Calculations on FeScC₂ in P4/nmm, tetragonal with r²SCAN yield a bulk modulus B0 of 178 GPa.
Calculations on AgCu₃Li₃ in P6̄m2, hexagonal with r²SCAN yield a bulk modulus B0 of 67 GPa.
With r²SCAN, we obtain for SnZn₂SiN₄ in Pc, monoclinic a bulk modulus B0 of 178 GPa.
Calculations on ordered Ga₁.₂₅Al₁.₇₅O₄ in R3m, rhombohedral with r²SCAN yield a bulk modulus B0 of 147 GPa.
Calculations on ScSbS₃ in R3m, rhombohedral with r2SCAN+rVV10 yield a bulk modulus B0 of 40 GPa.
With r²SCAN, we obtain for Os₂Pa in Fd3̄m, cubic a bulk modulus B0 of 258 GPa.
With r²SCAN, we obtain for PdMg₂Ca in Cmcm, orthorhombic a bulk modulus B0 of 46 GPa.
Calculations on ordered Ba₀.₅Sr₀.₅Te in R3̄m, rhombohedral with r²SCAN yield a bulk modulus B0 of 33 GPa.